{"compound": "Co2IrSb", "space_group": "I-4m2", "method": "r²SCAN with spin-orbit coupling, self-consistent", "magnetic anisotropy energy density K calculated self-consistently with r²SCAN [MJ/m³]": -2.78, "self-consistent r2SCAN magnetic anisotropy energy per magnetic atom [meV]": -0.477}
{"compound": "tetragonal MnFe₂CoPt₄", "space_group": "P4/mmm", "method": "r²SCAN with spin-orbit coupling, self-consistent", "magnetic anisotropy energy density K calculated self-consistently with r²SCAN [MJ/m³]": -4.12, "self-consistent r2SCAN magnetic anisotropy energy per magnetic atom [meV]": -0.721}